Calculated properties

We ran r²SCAN+rVV10 on Cs2CeAcSe4 in P2/m and found that its CBM effective mass is 24.00 m0.
When monoclinic CrAg2CaF8 in P2/m is calculated with r²SCAN+U, the J_s is 0.14 T.